Calculated properties

NbN [Fm-3m] (uniaxial strain ⊥ (111), zero transverse strain) was studied in r2SCAN (remark: in r2SCAN the structure is unstable, or nearly so, even before it's strained), where its true tensile stress (at 36% tensile strain) equals 76.8 GPa, its true tensile stress (at 39% tensile strain) equals 79.7 GPa, its true tensile stress (at 42% tensile strain) equals 81.9 GPa, its true tensile stress (at 45% tensile strain) equals 83.6 GPa, its true tensile stress (at 48% tensile strain) equals 84.7 GPa and its true tensile stress (at 51% tensile strain) equals 85.3 GPa.
ZrO2 [P42/nmc] (tetragonal phase, tensile loading in the [110] direction, all other stress components relaxed) was studied in r2SCAN (remark: past the first instability in r2SCAN), where its true tensile stress (at 35% tensile strain) equals 89.1 GPa, its true tensile stress (at 37.5% tensile strain) equals 91.7 GPa, its true tensile stress (at 40% tensile strain) equals 93.6 GPa, its true tensile stress (at 42.5% tensile strain) equals 95.4 GPa, its true tensile stress (at 45% tensile strain) equals 96.1 GPa and its true tensile stress (at 47.5% tensile strain) equals 97.1 GPa.
Within PBEsol, PtAl2 [Fm-3m] (C1 (fluorite) structure, pulled along [111] with a hydrostatic tensile preload held at 2 GPa, other stresses relaxed, stress and strain net of the preload) (remark: past the first instability in r2SCAN) is found to have a true tensile stress (at 17.5% tensile strain) of 13.4 GPa, a true tensile stress (at 20% tensile strain) of 14.0 GPa, a true tensile stress (at 22.5% tensile strain) of 14.5 GPa, a true tensile stress (at 25% tensile strain) of 15.2 GPa, a true tensile stress (at 27.5% tensile strain) of 15.5 GPa and a true tensile stress (at 30% tensile strain) of 15.6 GPa.
Within PBEsol, SrF2 [Fm-3m] (fluorite-type structure, in tension along [110], other stresses relaxed) (remark: past the first instability in r2SCAN) is found to have a true tensile stress (at 15% tensile strain) of 9.36 GPa, a true tensile stress (at 17.5% tensile strain) of 10.0 GPa, a true tensile stress (at 20% tensile strain) of 10.5 GPa, a true tensile stress (at 22.5% tensile strain) of 10.7 GPa, a true tensile stress (at 25% tensile strain) of 10.8 GPa and a true tensile stress (at 27.5% tensile strain) of 10.7 GPa.